Simulation summary

1. Ba4Sr3Ca2 (010) surface (space group No. 12), d_slab = 6.7 Å: r²SCAN+SOC DOS within ~0.2 eV of E_F 1.394 states/eV per atom
2. Ca2Zn3Ge (110) surface (space group No. 26), d_slab = 11.4 Å: HSE06 DOS within ~0.2 eV of E_F 0.326 states/eV per atom
3. ScRu2P2 (100) surface (space group No. 139), d_slab = 4.0 Å: r²SCAN+SOC DOS within ~0.2 eV of E_F 0.786 states/eV per atom
4. PdWP2 (space group P63/mmc), (10-10) surface, 11.8 Å film: r²SCAN+SOC DOS within ~0.2 eV of E_F 0.383 states/eV per atom
5. MnPt6Ni5 (001) surface (space group No. 10), d_slab = 6.5 Å: PBEsol+SOC DOS within ~0.2 eV of E_F 1.729 states/eV per atom, largest local spin magnetic moment μ_spin 3.310 μ_B, maximum magnitude of the site-projected orbital moment 0.074 μ_B
6. HfSb2 (space group Pnnm), (010) surface, 3.7 Å film: r2SCAN (remark: doubtful) DOS within ~0.2 eV of E_F 0.808 states/eV per atom
7. NbW2Mo4 (100) surface (space group No. 69), d_slab = 7.9 Å: BEEF-vdW DOS within ~0.2 eV of E_F 0.915 states/eV per atom
8. SrMg2In6 (100) surface (space group No. 71), d_slab = 6.7 Å: r2SCAN (remark: doubtful: the cells may differ in a second way, such as a distortion that only some of them made, so their differences needn't come from the stated change) DOS within ~0.2 eV of E_F 0.532 states/eV per atom